First-principles data

Task: estimate the DFT-PBEsol result for In5SbAs4 (I4/mmm) (at 0.5 GPa).
Answer: volume 23.4 Å³/atom

Q: What does DFT-r2SCAN give for Cu2ZnGeTe4 (I-42m)?
A: The formation energy from the elements is -0.24 eV per atom.